1. HfZrSi4 (space group Pmma, orthorhombic), +0.5% biaxial strain in the (010) plane: DFT-PBE density of states within about 0.4 eV of the Fermi level 0.254 states/eV per atom, energy relative to the unstrained cell 0.613 meV/atom, mean in-plane stress, positive in tension 1.198 GPa
2. AgAsS2 (space group R-3m): revPBE+D3 (remark: without LO-TO splitting) top optical phonon 267 cm⁻¹
3. InScN2 (space group P3m1): DFT (LDA) lowest optical phonon at the zone centre (negative if imaginary) 122.7 cm⁻¹
4. Sn2Ge2SeTe3 (space group Pm, monoclinic), +1% biaxial strain in the (001) plane, other dimensions held: rev-vdW-DF2 energy relative to the unstrained cell 1.272 meV/atom, mean in-plane stress, positive in tension 0.715 GPa
5. TiSiC2 (space group P3m1, trigonal), P3m1 order with 25% unlike pairs: PET-OMAD-S (machine-learned potential) energy of formation -0.13 eV per atom
6. Pb2HfTiO6 (space group P4/mmm, tetragonal), started as P4/mmm: MACE-MPA-0 (machine-learned potential) energy of formation -2.56 eV per atom
7. Sr2TiSnO6 (space group I4/m, tetragonal): WC (remark: doubtful) hole mass (harmonic mean over directions) 1.778 m_e
8. YSc2Al2P5 (space group R3m, rhombohedral): MACE-MPA-0 (machine-learned potential) lowest optical phonon at the zone centre (negative if imaginary) 58.92 cm⁻¹